Computed values

We ran DFT-r2SCAN on Ru-for-Al substitution at the Σ7 (321)[-111] STGB of CsCl-type RuAl (preferred site, one antisite in every 1.00 nm²) and found that its d_min(Ru-Ru) from the antisite atom is 2.40 Å, its distance from the Ru antisite atom to the nearest Al atom is 2.75 Å, its Bader atomic charge, Ru antisite atom is -0.27 e, its Hirshfeld magnetic moment of the Ru antisite is 0.00 μB and its Voronoi atomic volume of the antisite Ru atom is 13.0 Å³.